First-principles data

crystal & space group & system & theory & remark & result & experiment \\
\hline
ordered Sr$_2$SnSb$_{0.5}$P$_{1.5}$ & Cm & - & PET-OMat-S (machine-learned potential) & - & heat of formation -0.79 eV atom⁻¹ & - \\
AgBiSnS$_4$ & Imma & Si substitutional on Sn ($\mathrm{Si_{Sn}}$), 1 in 4 & DD-r2SCANH & - & calculated maximum bandgap in the neighbourhood of the Fermi energy 0.922 eV; calculated HOMO-LUMO gap 0.922 eV & - \\
Zr$_3$FeCu & C2/m & - & r2SCAN+rVV10 & - & density of states within about 0.2 eV of the Fermi energy 0.914 states/eV per atom & - \\
AgInTe$_2$ & R3m & - & PBEsol & - & calculated energy band gap 0.00 eV & AgInTe2 (I-42d): band gap 0.99 eV (300 K, indirect, absorption) \\
BeCd$_3$Te$_4$ (100) & I-42m & 15.7 Å film & HSEsol & - & calculated energy band gap 1.37 eV & - \\
Sc$_4$InBiN$_2$ & P-6m2 & - & r²SCAN & - & heat of formation -1.33 eV atom⁻¹ & - \\
Ti4Rh4AsP3 & P-43m & - & r²SCAN & - & electron band mass 0.60 mₑ & - \\
Bi$_5$Sb$_7$ (010) & Cm & 13.2 Å film & BEEF-vdW & doubtful: the cells may differ in a second way, such as a distortion that only some of them made, so their differences needn't come from the stated change & valence band maximum below the vacuum level 4.49 eV & - \\
Ba4Ga3Ge & Pmm2 & neutral Ba vacancy (next to 8 Ba, 5 Ga and 2 Ge), 32-atom cell, from the pure elements & r2SCAN+D3(BJ) & - & ΔE$_f$ 2.14 eV & - \\
Mg$_3$Pd$_{12}$Ga & P4/mmm & Co substitutional on Pd ($\mathrm{Co_{Pd}}$) (site 4 of 5), 1 in 24 & PBEsol & - & density of states within about 0.4 eV of the Fermi energy 0.844 states/eV per atom; spin polarisation near the Fermi level -11.77 %; total magnetic moment per cell 3.014 Bohr magnetons; maximum local spin moment 1.988 Bohr magnetons & - \\
CsScS$_2$ (11-20) & P6$_3$/mmc & 5.7 Å film & SOGGA & - & valence band maximum below the vacuum level 3.75 eV & - \\
chalcopyrite CuAlSe$_2$ & I-42d & B substitutional on Al ($\mathrm{B_{Al}}$), 1 in 8 & MN12-SX & - & calculated maximum bandgap in the neighbourhood of the Fermi energy 2.454 eV; calculated HOMO-LUMO gap 2.454 eV & undoped CuAlSe2 (chalcopyrite, I-42d): band gap 2.67 eV \\